Calculated properties

[TASK] HfSi2S6 (space group P-31m, #162): electron effective mass m* = 0.59 mₑ
[rev-vdW-DF2] Au2SrSiS3Se (space group P1, #1): electron effective mass m* = 0.28 mₑ
[r2SCAN] Y3AlGeO8 (space group Cm): electron effective mass m* = 0.50 mₑ
[PBEsol] ZnCd2MgTe4 (space group P-42m, #111): electron effective mass m* = 0.09 mₑ
[TM] NbTaRb2S6 (space group Imm2, #44): electron effective mass m* = 0.73 mₑ
[PBEsol] AuCs2Cl (space group Fm-3m, #225): electron effective mass m* = 0.40 mₑ
[AK13] ZnAlAsO (space group Pca21): electron effective mass m* = 0.24 mₑ
[LDA] NbAl2KO6 (space group R3, #146): electron effective mass m* = 1.98 mₑ